Relaxed structures from a DFT study of these cases:
- solid In(C8H13O3)3 (C8H13O3 has SMILES CC([O-])=CC(=O)OC(C)(C)C); molecular crystal, hypothetical packing copied from the Fe analogue
- gaseous In(C8H13O3)3 (C8H13O3 has SMILES CC([O-])=CC(=O)OC(C)(C)C); hypothetical packing copied from the Fe analogue

They can include metastable forms, forms that only their symmetry keeps from distorting, and reference structures, such as a clean host or a free molecule. Many lattices were held, and may come from another functional.

The crystal (In(C8H13O3)3), relaxed in rev-vdW-DF2 with the lattice free:
{"group": "P2_1/c", "cell": {"a": 9.685, "b": 15.992, "c": 18.602, "beta": 109.68}, "sites": [["C", "4e", 0.0215, 0.6192, 0.0154], ["C", "4e", 0.0343, 0.5704, 0.4139], ["C", "4e", 0.0374, 0.6833, 0.6791], ["C", "4e", 0.0511, 0.097, 0.1608], ["C", "4e", 0.0601, 0.1411, 0.7906], ["C", "4e", 0.093, 0.1737, 0.5272], ["C", "4e", 0.1461, 0.5981, 0.998], ["C", "4e", 0.1474, 0.6152, 0.466], ["C", "4e", 0.1644, 0.7252, 0.7221], ["C", "4e", 0.1683, 0.072, 0.3341], ["C", "4e", 0.2275, 0.5762, 0.5426], ["C", "4e", 0.2346, 0.5098, 0.2628], ["C", "4e", 0.2518, 0.0569, 0.2788], ["C", "4e", 0.2556, 0.5385, 0.0496], ["C", "4e", 0.2629, 0.7381, 0.1825], ["C", "4e", 0.2892, 0.0575, 0.8241], ["C", "4e", 0.2936, 0.1757, 0.0327], ["C", "4e", 0.3367, 0.2322, 0.5369], ["C", "4e", 0.3387, 0.5242, 0.7993], ["C", "4e", 0.3523, 0.1294, 0.2754], ["C", "4e", 0.3764, 0.1261, 0.8017], ["C", "4e", 0.38, 0.0171, 0.8994], ["C", "4e", 0.4141, 0.2033, 0.6187], ["C", "4e", 0.4314, 0.2146, 0.4876], ["H", "4e", 0.0076, 0.5906, 0.0658], ["H", "4e", 0.0116, 0.68, 0.6175], ["H", "4e", 0.0125, 0.5075, 0.4297], ["H", "4e", 0.0933, 0.0194, 0.3314], ["H", "4e", 0.1069, 0.131, 0.3227], ["H", "4e", 0.1685, 0.5568, 0.2798], ["H", "4e", 0.1699, 0.0169, 0.7074], ["H", "4e", 0.18, 0.5984, 0.5855], ["H", "4e", 0.2194, 0.5131, 0.0952], ["H", "4e", 0.2206, 0.5076, 0.541], ["H", "4e", 0.2211, 0.7477, 0.1204], ["H", "4e", 0.2225, 0.1625, 0.0665], ["H", "4e", 0.2379, 0.1562, 0.9731], ["H", "4e", 0.2475, 0.0745, 0.3926], ["H", "4e", 0.2668, 0.5773, 0.7995], ["H", "4e", 0.2753, 0.6705, 0.1945], ["H", "4e", 0.2755, 0.0137, 0.5156], ["H", "4e", 0.293, 0.1891, 0.2631], ["H", "4e", 0.3133, 0.1545, 0.7468], ["H", "4e", 0.315, 0.5303, 0.4164], ["H", "4e", 0.3311, 0.5419, 0.257], ["H", "4e", 0.3426, 0.5963, 0.5617], ["H", "4e", 0.3566, 0.2249, 0.6569], ["H", "4e", 0.3607, 0.5717, 0.0753], ["H", "4e", 0.3695, 0.2283, 0.4273], ["H", "4e", 0.373, 0.7339, 0.7067], ["H", "4e", 0.3947, 0.1383, 0.0559], ["H", "4e", 0.3959, 0.5371, 0.7584], ["H", "4e", 0.4022, 0.1176, 0.2311], ["H", "4e", 0.4089, 0.1748, 0.846], ["H", "4e", 0.4186, 0.064, 0.9451], ["H", "4e", 0.4207, 0.5187, 0.8568], ["H", "4e", 0.4211, 0.1345, 0.6212], ["H", "4e", 0.4414, 0.1347, 0.3308], ["H", "4e", 0.4663, 0.1486, 0.4926], ["H", "4e", 0.4689, 0.7464, 0.4937], ["H", "4e", 0.473, 0.728, 0.8611], ["H", "4e", 0.4762, 0.5136, 0.3922], ["H", "4e", 0.4772, 0.0988, 0.7966], ["In", "4e", 0.0802, 0.725, 0.8675], ["O", "4e", 0.0429, 0.1667, 0.1919], ["O", "4e", 0.0548, 0.1415, 0.7214], ["O", "4e", 0.0991, 0.2145, 0.5868], ["O", "4e", 0.1481, 0.0391, 0.2005], ["O", "4e", 0.1655, 0.0967, 0.8427], ["O", "4e", 0.1826, 0.6241, 0.9405], ["O", "4e", 0.1949, 0.6891, 0.4565], ["O", "4e", 0.204, 0.1797, 0.4992], ["O", "4e", 0.2124, 0.7353, 0.7961]]}

A free molecule (24 C, 39 H, 1 In and 9 O atoms), relaxed in rev-vdW-DF2:
73
pbc="F F F"
H 3.601 0.662 3.238
H 1.789 -2.729 -3.138
H -2.139 3.633 -2.052
H 4.989 3.167 1.365
H 4.652 2.705 3.066
H 3.667 3.955 2.238
H 4.662 -0.89 -3.451
H 4.081 -2.58 -3.299
H 4.842 -1.738 -1.909
H 0.609 4.449 -3.967
H -1.167 4.211 -4.064
H -0.033 2.956 -4.665
H -0.358 -1.584 3.572
H -0.697 -3.116 2.726
H -0.421 -1.624 1.784
H 1.501 -2.662 0.47
H 1.311 -4.217 1.327
H 2.883 -3.377 1.352
H 2.836 -3.553 3.877
H 1.218 -4.31 3.853
H 1.495 -2.819 4.799
H -2.146 0.076 -2.516
H -3.635 -0.811 -2.951
H -2.26 -0.776 -4.084
H -1.775 -3.07 -0.458
H -3.313 -2.194 -0.674
H -1.807 -1.282 -0.378
H -3.711 -3.33 -2.913
H -2.204 -4.253 -2.65
H -2.421 -3.308 -4.149
H -4.895 2.516 1.104
H -4.213 4.036 1.747
H -4.547 2.67 2.85
H -0.792 2.64 2.478
H -1.781 4.131 2.457
H -2.144 2.839 3.629
H -3.432 0.455 0.908
H -3.173 0.557 2.669
H -1.768 0.471 1.569
O 2.183 -1.289 2.85
O -0.564 -2.281 -2.689
O -2.5 2.854 0.235
O 1.392 -0.327 0.959
O 0.008 -0.365 -1.623
O -0.434 1.92 0.233
O 2.674 2.295 0.465
O 2.944 0.066 -1.701
O 0.998 2.485 -2.279
C 2.16 -0.265 1.968
C 0.371 -1.402 -2.258
C -1.328 2.58 -0.382
C 3.037 0.794 2.317
C 1.693 -1.789 -2.598
C -1.255 3.107 -1.697
C 3.235 1.964 1.587
C 2.853 -1.067 -2.324
C -0.141 3.052 -2.532
C 4.198 2.999 2.112
C 4.18 -1.618 -2.781
C -0.206 3.714 -3.885
C -0.118 -2.181 2.678
C 1.792 -3.226 1.364
C 1.756 -3.35 3.872
C -2.535 -0.817 -3.018
C -2.231 -2.16 -0.878
C -2.623 -3.326 -3.068
C -4.199 2.94 1.842
C -1.806 3.04 2.601
C -2.78 0.875 1.69
C 1.373 -2.517 2.652
C -2.006 -2.106 -2.389
C -2.788 2.401 1.619
In 1.363 1.098 -0.704

A free molecule (24 C, 39 H, 1 In and 9 O atoms), relaxed in rev-vdW-DF2:
73
pbc="F F F"
H 2.421 -3.666 -1.541
H -4.069 -1.164 1.94
H -0.369 3.415 -3.142
H 0.66 -3.919 -4.482
H 2.33 -3.954 -3.825
H 1.71 -2.509 -4.689
H -5.039 -3.167 -0.679
H -4.976 -3.114 1.114
H -3.798 -4.092 0.178
H -2.968 1.93 -4.831
H -2.423 3.512 -4.182
H -3.682 2.553 -3.336
H 0.117 -4.3 2.315
H -0.551 -2.65 2.14
H 0.148 -3.176 3.697
H 2.606 -4.632 2.692
H 2.642 -3.41 3.994
H 3.717 -3.24 2.577
H 2.805 -0.931 2.065
H 1.798 -1.068 3.529
H 1.037 -0.668 1.963
H -1.918 2.851 0.307
H -2.027 4.172 1.504
H -3.487 3.249 1.07
H -0.463 1.198 3.369
H -0.135 2.889 2.909
H -0.148 1.616 1.657
H -2.295 3.684 3.964
H -2.581 2.004 4.502
H -3.828 2.862 3.556
H 3.306 4.352 -1.038
H 3.93 3.67 -2.565
H 4.754 3.304 -1.022
H 2.918 0.113 -1.837
H 3.593 1.207 -3.082
H 4.524 0.86 -1.603
H 2.11 2.857 0.621
H 3.587 1.862 0.702
H 2.018 1.092 0.334
O 1.9 -3.073 0.769
O -2.831 0.926 2.185
O 1.64 2.645 -1.989
O 0.178 -1.792 0.044
O -1.715 0.481 0.264
O 0.623 0.669 -1.552
O -0.151 -1.999 -2.891
O -2.714 -2.001 -1.006
O -2.06 0.545 -2.8
C 1.142 -2.571 -0.231
C -2.588 0.132 1.117
C 0.57 1.823 -2.078
C 1.55 -3.014 -1.516
C -3.392 -1.037 1.097
C -0.516 2.396 -2.789
C 0.906 -2.731 -2.719
C -3.422 -1.989 0.08
C -1.711 1.754 -3.11
C 1.449 -3.324 -3.995
C -4.373 -3.154 0.198
C -2.746 2.499 -3.915
C 0.245 -3.245 2.602
C 2.718 -3.56 2.907
C 1.825 -1.259 2.445
C -2.402 3.172 1.238
C -0.622 1.956 2.585
C -2.745 2.721 3.684
C 3.774 3.468 -1.495
C 3.509 1.023 -2
C 2.626 1.991 0.179
C 1.635 -2.754 2.195
C -2.115 2.21 2.391
C 2.893 2.237 -1.305
In -1.053 -0.739 -1.432
